Calculated properties

## Si(100)-(2×1), with one F on each dimer atom, etch step (*Si)SnF3 + *Si-F → *Si + *Si + SnF4(g) (SnF4 leaving, with a neighbour's F; once the site has reacted with 2 F2; Sn in place of the reacting Si atom), 1.18 nm² cell
HSE06-D3(BJ)//r²SCAN+rVV10 results
remark: its k-points omit Γ, so the gap may be too wide
computed band gap of the thin slab before the reaction step, including surface states: 2.09 eV
vacuum-aligned HOMO level of the starting slab: -7.54 eV
lowest unoccupied level of the slab relative to the vacuum level before reaction: -5.46 eV

## gas-phase reaction Al(Me-amd)I2 → Al(CH3)I2 + CH3NCNCH3, Me-amd: N,N'-dimethylacetamidinate
r²SCAN+rVV10//PBE0-D3(BJ) results
remark: the same calculation in ωB97M-V missed its lab check on main-group barriers; the saddle lies below the separated products; a bond opens before this saddle, over an unknown barrier
single-step activation enthalpy at 298 K: 237.5 kJ/mol

## amorphous AlF3, reaction Al* + 3 F* + 3 C2H6(g) → Al vacancy + Al(C2H5)3(g) + 3 HF(g) at a top Al atom (originally bonded to 5 F), 1.39 nm² cell
r²SCAN+rVV10 results
remark: this method missed its lab check on which materials etch; one site of one small amorphous model
overall reaction energy per removed atom: 10.66 eV

## diamond-cubic Ge [Fd-3m], Si on Ge's site next to interstitial F, at the measured lattice, charge +1, atom: F with 1 Si at 1.69 Å and 1 Ge at 1.99 Å, part of the defect
DFT (r2SCAN) results
ground-state partial charge on fluorine from Bader analysis: -0.90 e

## fluorite-type CoSi2 [Fm-3m], Cu migration by the vacancy mechanism, path: the lowest for long-range travel, on Co's site, paired with a vacancy of Co
DFT (r2SCAN) results
remark: a rival form or path lies close; not checked against measurements
migration volume (positive if pressure raises the barrier): 4.4 Å^3
dE_m/dε for in-plane biaxial strain, (001) plane (ε > 0 in tension, min. over orientations): -80 meV/%
dE_m/dε for in-plane biaxial strain, (001) plane (ε > 0 in tension, max. over orientations): -10 meV/%
(∂Em/∂ε)_min over orientations, uniaxial stress along [100], tension positive: -34 meV/%
(∂Em/∂ε)_max over orientations, uniaxial stress along [100], tension positive: 10 meV/%

## gaseous IBr, name: iodine monobromide
r²SCAN-D4//ωB97X-D3(BJ) results
remark: not checked against measurements
VIE: 9.54 eV
adiabatic ionization potential: 9.55 eV
electron affinity (adiabatic): 2.74 eV

## one Cu atom on free-standing monolayer 1H-MoSe2 with O in place of one Se of the upper face
rev-vdW-DF2 on r²SCAN+rVV10 geometries results
remark: the same calculation in r2SCAN+rVV10 missed its lab check
−ΔE_ads at the most stable site, relative to the free atom: 1.20 eV
energy of the most strongly bound site measured from the adatom state on the pristine sheet: 0.02 eV

## La2Ni2In [P4/mbm, No. 127], crystal structure from r2SCAN
r²SCAN+SOC results
a-axis ρ₀λ figure of merit in the constant-mean-free-path approximation: 18.6 ×10⁻¹⁶ Ω m²
ρλ along the c axis at constant λ: 13.1 ×10⁻¹⁶ Ω m²
ρλ (constant λ, from direction-averaged σ): 16.3 ×10⁻¹⁶ Ω m²

## the CsCl-type RuAl(110) / CsCl-type IrAl(110) junction, listed from the bottom up, strained by up to 0.2%, close-packed rows parallel
LAK + Landauer transport results
remark: the same calculation in r2SCAN missed its lab check on sharp joins of pure metals; an idealized interface
RA product: 4.69 fΩ m²
average reflected fraction of electrons incident from the lower RuAl crystal: 89.3 %
⟨R⟩ from the top IrAl side: 48.6 %
Landauer G/A: 0.1468 ×10¹⁵ S/m²

## Me3SiCl/Rh(111) (clean surface), molecularly adsorbed at 1.01 per nm²
r²SCAN+rVV10 results
remark: at best metastable, as a reacted form is lower in r2SCAN+rVV10
E_def,surf: 0.04 eV
adsorbate strain energy (distortion/interaction analysis): 0.05 eV
interaction energy between the deformed adsorbate and the deformed surface: -0.98 eV
nonlocal dispersion component of E_ads: -0.50 eV

## the gas-phase dissociative ionization e⁻ + Mo(cod)(CO)2 → Mo(CO)2⁺ + cod + 2 e⁻, cod: 1,5-cyclooctadiene
PBE0-D3(BJ)//ωB97X-D3(BJ) results
remark: not checked against measurements
thermochemical reaction threshold ΔE(0 K): 10.07 eV

## amorphous In-Ga oxide (In:Ga = 1:2), O atom (bonded to 1 In and 2 Ga; 3.63 Å from the defect) at interstitial H (charge +1; as a hydroxyl; nearest metals Ga at 2.4 Å, In at 2.5 Å, Ga at 2.6 Å, In at 2.7 Å and Ga at 2.8 Å)
DFT (r2SCAN) results
remark: not checked against measurements; a learned potential made the glass; without the cell's charged background, about 0.2 eV higher per unit of positive charge; with the core hole its sign may differ
initial-state O 1s core-level shift (CLS) from the mean O binding energy in the defect-free film: -0.63 eV
O 1s BE shift (initial state only, same atom, defective minus pristine): 0.03 eV

## loss of neutral Mg from gas-phase Mg(OH)⁺ to give OH⁺
ωB97M-V//ωB97X-D3(BJ) results
remark: not checked against measurements
dissociation energy at 0 K: 8.49 eV

## pair of neutral I and Hg atoms in vacuum, CM-frame energies, classical scattering off the repulsive wall of the lowest electronic state found
scalar-relativistic r²SCAN results
remark: not checked against measurements
σm at 100 eV: 5.97 Å²
σm at 300 eV: 3.95 Å²
σm at 1000 eV: 2.31 Å²
σm at 3000 eV: 1.29 Å²

## SrTiO3 perovskite (2 Nb_Ti + 1 Sr vacancy per 4 f.u.), lowest-energy configuration found, zero stress, space group C2, pseudocubic axes with a ≤ b ≤ c
DFT (PBEsol) results
remark: not checked against measurements; omits the quantum motion that keeps real SrTiO3 non-polar; includes local shifts around the defects
average Ti polar off-centering along a: 0.000 Å
mean polar off-centring of titanium along the b axis: 0.000 Å
c component of the average Ti polar displacement: 0.108 Å

## Si–N bond cleavage by H3PO4 together with H3O⁺ in the silicon nitride cluster model Si(NHSiH3)2(OH)-NHSiH3 in aqueous solution, 1 M pre-complexed etchant, +3 explicit H2O, associative route
PBE0-D3(BJ)/SMD//B3LYP-D4 results
remark: this method missed its lab check; the change with temperature is unreliable; ωB97M-V's Si-N barriers are far below those from measured etch rates
log10(k_Eyring/s⁻¹) per bond at 80 °C with 1 mol/L pre-associated etchant: 5.8
log10(k_Eyring/s⁻¹) per bond at 160 °C with 1 mol/L pre-associated etchant: 5.2

## β-silicon nitride [P6_3/m, No. 176], Al(Si)–Vac(N), charge +1, spin 1/2, on the N site with 3 Si at a mean 1.73 Å, about Cs symmetry, nucleus: N with 2 Si at 1.72 Å and 1 Al at 1.77 Å, 3.21 Å from the atom with the most spin
r²SCAN on HSE06 geometries results
remark: this charge is never the stable one; in a test radical the isotropic part was over 25% off the all-electron value
¹⁴N Fermi contact hyperfine constant: 5.68 MHz
¹⁴N anisotropic hyperfine constant b (A∥ = a + 2b): 1.13 MHz

## an isolated pair of neutral He and Be atoms, lowest electronic state found, relative to the separate atoms
scalar-relativistic PBE0 results
remark: not checked against measurements
interatomic potential energy U(r) at r = 0.05 Å: 1801.7 eV
interatomic potential energy U(r) at r = 0.07 Å: 1173.6 eV
interatomic potential energy U(r) at r = 0.1 Å: 724.3 eV
interatomic potential energy U(r) at r = 0.125 Å: 527.9 eV
interatomic potential energy U(r) at r = 0.15 Å: 404.0 eV
interatomic potential energy U(r) at r = 0.2 Å: 260.4 eV

## bare (110) face of tungsten, reaction HfCp(NMe2)3 → C11H22HfN3* + H* (by C-H scission; HfCp(NMe2)3 = (cyclopentadienyl)tris(dimethylamido)hafnium) at a full inhibitor layer of iodoethane (bound by EtI → C2H4* + I* + ½ H2; 2.7 per nm²), cell footprint 1.48 nm², gas pressure set to 10 Pa
transition-state theory on optB88-vdW//r²SCAN+rVV10 results
remark: not checked against measurements; a product has no bond to the surface, and might desorb; an unconfirmed saddle; assumes that the H is carried off; the inhibitors move aside, over an unknown barrier; with estimated vibrations
log10(net TOF / s⁻¹) at 150 °C, without competing reactions: -4.8
log10(net TOF / s⁻¹) at 250 °C, without competing reactions: -5.3
log10(net TOF / s⁻¹) at 350 °C, without competing reactions: -5.5

## clean monoclinic HfO2(001) slab, B atom (in BCl2; bonded to 2 Cl, and to 2 O of the surface) of reacted BCl3 (split into BCl2 (on Hf and O) and Cl (on Hf)), surface concentration Γ = 0.95 nm⁻²
PBEsol ΔSCF on r²SCAN+rVV10 geometries results
remark: its lab check passed, but had no case like this; the surface is metastable, as it has a lower form; other products may be lower
B 1s core-level binding energy (CLBE, from the surface's pre-adsorption vacuum level, aligned to one measured peak): 198.40 eV

## an isolated pair of neutral W and Pb atoms, lowest electronic state found, relative to the separate atoms
scalar-relativistic PBE0 results
remark: not checked against measurements; lacks spin-orbit coupling, which matters here
interatomic potential energy U(r) at r = 2 Å: 3.533 eV
interatomic potential energy U(r) at r = 2.2 Å: 0.265 eV
interatomic potential energy U(r) at r = 2.4 Å: -1.342 eV
interatomic potential energy U(r) at r = 2.6 Å: -1.860 eV

## gas-phase ion-pair formation e⁻ + IrMe(CO)2 → Ir(CO)2⁻ + CH3⁺ + e⁻
B2GP-PLYP-D3(BJ)//ωB97X-D3(BJ) results
remark: not checked against measurements
thermochemical reaction threshold ΔE(0 K): 9.80 eV

## amorphous InGaZnO4, Zn atom (bonded to 4 O at 1.89 to 2.07 Å), defect-free, quenched sample 4
r²SCAN with semicore states results
remark: such values missed their lab check; a learned potential made the glass
⁶⁷Zn NQCC (C_Q): -21.1 MHz

## Σ7 (111) twist grain boundary in fcc Ag
PBEsol + Landauer transport results
remark: the same calculation in r2SCAN missed its lab check
RA product: 0.0993 fΩ m²
electron reflection coefficient R (mean): 7.88 %
Landauer G/A: 0.7936 ×10¹⁵ S/m²